First-principles data

the reaction Al(CH3)3F* → Al(CH3)3* + F* on Al-terminated Al3Ta(110) precovered with 8.6 C per nm², 1.4 nm² cell; harmonic transition-state theory on rev-vdW-DF2 (remark: this method missed its lab check on clean surfaces' barriers; the surface itself rearranges; the layer rearranges into a lower form than its reference; the layer has a lower arrangement that the search missed; counts from the reactant's rearranged layer; may include a further rebuilding of the surface; further bonds break past the saddle); log10 of the rate constant of the forward reaction in s⁻¹ at 200 °C: 4.3; log10 of the rate constant of the forward reaction in s⁻¹ at 300 °C: 6.1; log10 of the rate constant of the forward reaction in s⁻¹ at 400 °C: 7.3
aqueous Ga-O scission with H₃PO₄ as the etching species (Ga(OH)F(H₂O)-OGa(OH)₂(H₂O) cluster for Ga₂O₃), microsolvated by 3 extra waters, 1 mol/L etchant, metal binds the entering ligand first; PBE0-D3(BJ)/SMD//B3LYP-D4 (remark: this method missed its lab check; includes the metal's uptake of water; the metal may hold too few waters; forms with a further bridge, which can be much lower, were left out); free energy of the pre-reaction complex with respect to the isolated reactants at 25 °C: -50.1 kJ mol⁻¹; relative Gibbs energy of TS1 (Ga-O formation, 25 °C, separated reactants taken as zero): -12.3 kJ mol⁻¹; ΔG of the intermediate vs. separated reactants (bond intact, new ligand other than H2O on the metal, 25 °C): -59.8 kJ mol⁻¹; relative free energy of TS2 at 25 °C (Ga-O cleavage, separated reactants taken as zero): -11.1 kJ mol⁻¹; ΔG of the product complex vs. separated reactants (25 °C): -52.4 kJ mol⁻¹